Calculated properties

formula & space group & system & functional & remark & result \\
\hline
orthorhombic Zn3STe2 & C222, no. 21 & -1.2% biaxial strain in the (001) plane & Stillinger-Weber (force field) & - & energy relative to the unstrained cell 2.543 meV/atom; mean in-plane stress, positive in tension -1.368 GPa \\
hexagonal Laves phase HfAl2 & - & +3% biaxial strain in the (0001) plane, other dimensions held & MACE-MPA-0 (machine-learned potential) & - & energy relative to the unstrained cell 30.77 meV/atom; mean in-plane stress, positive in tension 8.549 GPa \\
tetragonal TiAl (titanium monoaluminide) & P4/nmm, no. 129 & -1.5% uniaxial strain along [100] & MEAM (force field) & - & energy relative to the unstrained cell 1.719 meV/atom; uniaxial stress, positive in tension -2.229 GPa \\
hexagonal gadolinium sesquioxide & P-3m1, no. 164 & +2.4% uniaxial strain along [0001], other dimensions held & rigid-ion Morse (force field) & - & energy relative to the unstrained cell 2.611 meV/atom; uniaxial stress, positive in tension 2.285 GPa \\
Pb2SSe & - & 2D sheet, +2% biaxial strain in its plane & PET-MAD-S 1.6 (machine-learned potential) & - & energy relative to the unstrained cell 7.334 meV/atom; mean in-plane stress, positive in tension 1.203 N/m \\
monoclinic In2Al2BAs5 & Cm, no. 8 & -3% biaxial strain in the (001) plane & DFT-PBEsol & - & energy relative to the unstrained cell 15.58 meV/atom; mean in-plane stress, positive in tension -3.771 GPa \\
monoclinic Ti4NbN5 & C2/m, no. 12 & -1% biaxial strain in the (010) plane & SevenNet-l3i5 (machine-learned potential) & - & energy relative to the unstrained cell 3.069 meV/atom; mean in-plane stress, positive in tension -4.977 GPa \\
monoclinic HfTa3C4 & C2/m, no. 12 & +2% biaxial strain in the (100) plane, other dimensions held & PET-OMat-S (machine-learned potential) & - & energy relative to the unstrained cell 18.88 meV/atom; mean in-plane stress, positive in tension 12.58 GPa \\
Ge2As2Te5 & P-3m1 & +2.4% biaxial strain in the (0001) plane, other dimensions held & DFT (LDA) & - & energy relative to the unstrained cell 11.82 meV/atom; mean in-plane stress, positive in tension 2.962 GPa \\
cubic Ga3AlN4 & P-43m, no. 215 & -0.8% biaxial strain in the (001) plane & DFT-PBEsol & - & energy relative to the unstrained cell 1.235 meV/atom; mean in-plane stress, positive in tension -2.155 GPa \\
tetragonal GeSi5 & I-4m2, no. 119 & -2.25% biaxial strain in the (001) plane & Tersoff (force field) & - & energy relative to the unstrained cell 9.509 meV/atom; mean in-plane stress, positive in tension -3.350 GPa \\
orthorhombic MgZnO2 & Pmma, no. 51 & +2% biaxial strain in the (100) plane, other dimensions held & MACE-MPA-0+D3(BJ) (machine-learned potential) & - & energy relative to the unstrained cell 9.314 meV/atom; mean in-plane stress, positive in tension 6.089 GPa \\
Zn2NBr & - & sheet, -1% biaxial strain in its plane & DFT (LDA) & - & energy relative to the unstrained cell 2.472 meV/atom; mean in-plane stress, positive in tension -1.596 N/m \\
Heusler FeCo2In & Fm-3m & +1.5% biaxial strain in the (001) plane & PET-OMat-S (machine-learned potential) & - & energy relative to the unstrained cell 2.770 meV/atom; mean in-plane stress, positive in tension 2.263 GPa \\
MgMnTe2 & Cm & +2.25% uniaxial strain along [001] & SevenNet-l3i5 (machine-learned potential) & - & energy relative to the unstrained cell 2.687 meV/atom; uniaxial stress, positive in tension 1.131 GPa \\
Ti4CN3 & Cmmm & +2% biaxial strain in the (001) plane & CHGNet 0.3.0 (machine-learned potential) & - & energy relative to the unstrained cell 8.233 meV/atom; mean in-plane stress, positive in tension 6.783 GPa \\
monoclinic TaTiV2O8 & Cm, no. 8 & -3% biaxial strain in the (001) plane & DFT-PBEsol & doubtful & energy relative to the unstrained cell 25.55 meV/atom \\
GeSiO4 & C2 & -2% biaxial strain in the (001) plane & rigid-ion Morse (force field) & - & energy relative to the unstrained cell 4.160 meV/atom; mean in-plane stress, positive in tension -1.585 GPa \\
CuAu-ordered GaAlN2 & P-4m2 & +2% biaxial strain in the (001) plane, other dimensions held & RPBE & - & energy relative to the unstrained cell 10.85 meV/atom; mean in-plane stress, positive in tension 7.186 GPa \\
tetragonal InGaN2 & P-4m2, no. 115 & +5.4% shear strain between [110] and [001] & DFT-PBE & - & energy relative to the unstrained cell 12.55 meV/atom; shear stress 5.351 GPa \\
trigonal Ga3Sc2AlPN5 & P3, no. 143 & +4.5% biaxial strain in the (11-20) plane & MACE-MPA-0+D3(BJ) (machine-learned potential) & - & energy relative to the unstrained cell 30.68 meV/atom; mean in-plane stress, positive in tension 8.130 GPa \\
hexagonal NiCu & P-6m2, no. 187 & -3% biaxial strain in the (0001) plane, other dimensions held & PET-OMat-S (machine-learned potential) & - & energy relative to the unstrained cell 30.18 meV/atom; mean in-plane stress, positive in tension -15.30 GPa \\
trigonal HfZr3Nb2N6 & P3m1, no. 156 & +1% biaxial strain in the (0001) plane, other dimensions held & DFT-PBEsol & doubtful & energy relative to the unstrained cell 4.559 meV/atom \\
β-indium(II) selenide & - & -1.5% biaxial strain in the (0001) plane & PET-OMAD-S+D3(BJ) (machine-learned potential) & - & energy relative to the unstrained cell 3.110 meV/atom; mean in-plane stress, positive in tension -1.235 GPa \\
tetragonal Ba4ScSbTa2O12 & P4/mmm, no. 123 & -2% uniaxial strain along [110] & SevenNet-0 (machine-learned potential) & - & energy relative to the unstrained cell 4.164 meV/atom; uniaxial stress, positive in tension -4.540 GPa \\
cubic Ba2SnTiO6 & Fm-3m, no. 225 & -2% uniaxial strain along [110] & PET-MAD-S 1.6 (machine-learned potential) & - & energy relative to the unstrained cell 4.696 meV/atom; uniaxial stress, positive in tension -5.656 GPa \\
monoclinic GeSi3C & Cm, no. 8 & +3% biaxial strain in the (001) plane & PET-OMat-S (machine-learned potential) & - & energy relative to the unstrained cell 18.25 meV/atom; mean in-plane stress, positive in tension 5.707 GPa \\
SrPbSiGeO6 & Pmmm & -1.5% biaxial strain in the (001) plane & PBE+D3(BJ) & - & energy relative to the unstrained cell 6.911 meV/atom; mean in-plane stress, positive in tension -6.950 GPa \\
spinel MgRh2O4 & - & -1% uniaxial strain along [001] & DFT-PBEsol & - & energy relative to the unstrained cell 0.378 meV/atom; uniaxial stress, positive in tension -0.996 GPa \\
Ga2PAs & Cm & -3% biaxial strain in the (100) plane, other dimensions held & MACE-MPA-0 (machine-learned potential) & - & energy relative to the unstrained cell 24.23 meV/atom; mean in-plane stress, positive in tension -6.185 GPa \\
GaAlAsSb & P3m1 & +1.6% biaxial strain in the (0001) plane & DFT (LDA) & - & energy relative to the unstrained cell 5.821 meV/atom; mean in-plane stress, positive in tension 2.266 GPa \\
ScIn2GaN4 & Cmmm & +2.25% uniaxial strain along [001], other dimensions held & PET-OMat-S (machine-learned potential) & - & energy relative to the unstrained cell 4.540 meV/atom; uniaxial stress, positive in tension 5.159 GPa \\